[r²SCAN+rVV10] Pd2PtHg5Te (P-4m2): ΔHf = -0.2 eV/atom
[r2SCAN meta-GGA] Mg8VO9 (P-31m): crystallographic density Dx = 3.84 g/cm^3, signed distance to the hull of all other phases (positive above) = 5 meV atom⁻¹, atomization energy per atom = 5.33 eV/atom
[r2SCAN meta-GGA] La2WO5 (P4/m): mean atomic volume = 15 Å^3/atom
[r2SCAN meta-GGA] Ru2WO6 (P-421m): crystallographic density Dx = 8.26 g/cm^3, atomization energy per atom = 5.76 eV/atom, N(EF) = 0.239 per eV per atom
[r2SCAN meta-GGA] HfTiCrMn3 (R-3m): maximum local magnetic moment = 2.61 μB, μ_0M_s = 0.43 T, unsigned degree of spin polarisation at EF = 27 %
[r2SCAN meta-GGA] CuReN2 (P63/mmc): net spin moment = 0.0 μB per atom
[r²SCAN+rVV10] AgSiTe2 (P43212): theoretical direct band gap = 1.56 eV
[r2SCAN meta-GGA] Ba4CaGe (P21/m): ΔHf = -0.4 eV/atom
[r2SCAN meta-GGA] Sr5Sn2Ge (Fmmm): mean atomic volume = 36 Å^3/atom
[r2SCAN meta-GGA] NaZnAl2N3 (Pmn21): mean atomic volume = 12 Å^3/atom
[r²SCAN+D4] Zr2SBr2 (P63/mmc): ΔHf = -1.7 eV/atom
[r2SCAN meta-GGA] LuCr4Si2 (Pnnm): net spin moment = 0.0 μB per atom